DFT results

Compound & Space group & Case & Functional & Remark & Result & measured \\
\hline
BeCN2 & I-4m2 & - & r²SCAN & - & frequency of the strongest IR mode 2151 cm⁻¹; intensity of the strongest IR band 2485 km/mol; total IR intensity 5028 km/mol; largest ω_LO among the polar modes 2307 cm⁻¹ & - \\
tetragonal Cu₂La₂O₂TeSe & P4mm & hole transport & r2SCAN + SOC & - & Seebeck coefficient at 900 K and a carrier concentration of 1e+18 cm⁻³ 655 μV K⁻¹; Seebeck coefficient at 900 K and a carrier concentration of 1e+19 cm⁻³ 458 μV K⁻¹; Seebeck coefficient at 900 K and a carrier concentration of 1e+20 cm⁻³ 269 μV K⁻¹; Seebeck coefficient at 900 K and a carrier concentration of 1e+21 cm⁻³ 120 μV K⁻¹ & - \\
monoclinic Co₂BaSi₂O₇ & C2/c & 600 K & r2SCAN+U & - & 50% quantile of the κ_L-weighted phonon frequency distribution 39 cm⁻¹; 90% quantile of the κ_L-weighted phonon frequency distribution 174 cm⁻¹ & - \\
tetragonal Ba₂TeSe₂ & I4/mmm & hole transport & r2SCAN + SOC & - & max. power factor/τ (T = 300 K) 23 ×10¹⁰ W/(m K² s); max. power factor/τ (T = 600 K) 44 ×10¹⁰ W/(m K² s); max. power factor/τ (T = 900 K) 55 ×10¹⁰ W/(m K² s) & - \\
monoclinic InGeS₃ & C2/m & 600 K & r2SCAN+rVV10 & - & third-order force as a percentage of the second-order force for classical thermal displacements 25; percentage share of four-phonon interactions in the scattering of heat-conducting phonons 21; percentage of κ_lat carried by phonon coherences 15 & - \\
tetragonal InCuGeS₄ & I4̄ & - & r²SCAN & - & rms vibrational amplitude of copper along a single axis at T = 298 K 0.130 Å; rms vibrational amplitude of indium along a single axis at T = 298 K 0.107 Å; rms vibrational amplitude of germanium along a single axis at T = 298 K 0.098 Å; rms vibrational amplitude of sulfur along a single axis at T = 298 K 0.107 Å & - \\
monoclinic VO₂ & C2/c & - & r2SCAN+U & - & root-mean-square displacement of vanadium atoms along a at 298 K 0.063 Å; rms vibrational amplitude of V in the b direction at 298 K 0.067 Å; u_rms of V along c at 298 K 0.066 Å; root-mean-square displacement of oxygen atoms along a at 298 K 0.084 Å; rms vibrational amplitude of O in the b direction at 298 K 0.083 Å; u_rms of O along c at 298 K 0.082 Å & - \\
GaAl3N4 & Cm & - & r²SCAN & - & root-mean-square displacement of gallium atoms along a at 298 K 0.056 Å; rms vibrational amplitude of Ga in the b direction at 298 K 0.055 Å; u_rms of Ga along c at 298 K 0.055 Å; root-mean-square displacement of aluminum atoms along a at 298 K 0.057 Å; rms vibrational amplitude of Al in the b direction at 298 K 0.055 Å; u_rms of Al along c at 298 K 0.055 Å & - \\
tetragonal Al₂Zn₅S₈ & I4̄m2 & conduction electrons & r2SCAN + SOC & - & Seebeck coefficient at 900 K and a carrier concentration of 1e+18 cm⁻³ -470 μV K⁻¹; Seebeck coefficient at 900 K and a carrier concentration of 1e+19 cm⁻³ -278 μV K⁻¹; Seebeck coefficient at 900 K and a carrier concentration of 1e+20 cm⁻³ -137 μV K⁻¹ & - \\
suzukiite (VBaSi₂O₇) & - & - & HSE & - & ε_∞ 2.97; optical refractive index 1.72; birefringence magnitude 0.015; electronic zero-frequency reflectivity R(0) 0.071; electronic polarizability volume 13.8 Å³ per formula unit & VBaSi2O7 (suzukiite): refractive index 1.739 (at 589 nm, single value) \\
orthorhombic Sn₂SrBa₃ & Ibam & - & HSE06 + SOC & - & intrinsic carrier concentration n_i at T = 300 K 1.6e+16 cm^-3; intrinsic carrier concentration n_i at T = 600 K 1.4e+18 cm^-3; intrinsic carrier concentration n_i at T = 900 K 1.1e+19 cm^-3 & - \\
orthorhombic Rh₂CaB₂ & Fddd & - & r2SCAN + SOC & The undoped crystal's own electrons and holes change the coefficient by 10 μV/K or more up to 10²¹ per cm³ at 300 K, up to 10²¹ at 600 K and up to 10²¹ at 900 K, and the second set's often at heavier doping and lower temperature too. Those values hang on the overlap, and on giving electrons and holes the same relaxation time. r2SCAN can close a real gap. HSE06 gives these bands no gap & σ_aa/τ at zero doping and T = 300 K 130 ×10¹⁸ per Ω m s; σ_aa/τ at zero doping and T = 600 K 120 ×10¹⁸ per Ω m s; σ_aa/τ at zero doping and T = 900 K 130 ×10¹⁸ per Ω m s; intrinsic electrical conductivity in the b direction divided by the relaxation time at 300 K 140 ×10¹⁸ per Ω m s; intrinsic electrical conductivity in the b direction divided by the relaxation time at 600 K 140 ×10¹⁸ per Ω m s; intrinsic electrical conductivity in the b direction divided by the relaxation time at 900 K 150 ×10¹⁸ per Ω m s & - \\
triclinic AuAg₃F₁₂ & P1̄ & - & PBEsol+U & without LO-TO splitting & highest-frequency Γ mode without LO–TO splitting 632 cm⁻¹ & - \\
tetragonal BaO₂ & I4/mmm & hole transport & PBEsol on HSE06 bands + SOC & At their thermal speed the carriers would travel less than 0.5 nm between collisions, so transport in bands, which the calculation assumes, doesn't hold & 300 K charge-carrier drift mobility parallel to the a-axis 1.1 cm²/(V s); carrier drift mobility in the c direction at 300 K 3.3 cm²/(V s) & - \\
tetragonal SnHgTl₂Se₄ & I4̄2m & conduction electrons & r2SCAN + SOC & The undoped crystal's own electrons and holes change the coefficient by 10 μV/K or more up to 10¹⁸ per cm³ at 900 K, and the second set's often at heavier doping and lower temperature too. Those values hang on the gap, and on giving electrons and holes the same relaxation time. r2SCAN usually makes a gap too narrow. HSE06 gives these bands a gap of 0.91 eV & Seebeck coefficient at 600 K and a carrier concentration of 1e+18 cm⁻³ -603 μV K⁻¹; Seebeck coefficient at 600 K and a carrier concentration of 1e+19 cm⁻³ -408 μV K⁻¹; Seebeck coefficient at 600 K and a carrier concentration of 1e+20 cm⁻³ -217 μV K⁻¹; Seebeck coefficient at 600 K and a carrier concentration of 1e+21 cm⁻³ -70 μV K⁻¹ & - \\
monoclinic C₄H₉CuNO₃ & P2₁/c & - & r2SCAN+rVV10 & - & average phonon frequency of the N atoms 685 cm⁻¹; average phonon frequency of the H atoms 1703 cm⁻¹; average phonon frequency of the Cu atoms 202 cm⁻¹; average phonon frequency of the C atoms 843 cm⁻¹; average phonon frequency of the O atoms 470 cm⁻¹ & - \\